First-principles data

Within MACE-MPA-0 (machine-learned potential), L10 AuAg is found to have an alloy formation energy referenced to the Fm-3m phases of gold and silver of -56.11 meV/atom.